DFT results

Formula; System; Theory; Mean number of bonds to the surface [per molecule]; Mean bond length from the molecule's O to the surface's Ag [Å]
clean Ag(111) single-crystal surface; ordered monolayer of the phosphonic acid C6H7O3P (R-PO(OH)2 → RPO3H* + ½ H2, R = phenyl), coverage 3.97 molecules nm⁻², 2 per surface cell; rev-vdW-DF2; 2.5; 2.32